DFT results

Within HSE06@PBE, hydrogen bromide phase III (Cmc2_1, #36) is found to have a computed direct band gap of 5.873 eV.